| formula | symmetry | system | functional | atomic volume [Å³/atom] |
|---|---|---|---|---|
| Fe6C3N2 | R-3m | at 4 GPa | PET-OMat-S (machine-learned potential) | 9 |
| TiTa3C4 | No. 221 | - | TM | 11 |
| CuPt5P | No. 123 | - | r2SCAN meta-GGA | 15 |
| Be3MgS3Se | No. 25 | - | PET-OMat-S (machine-learned potential) | 17 |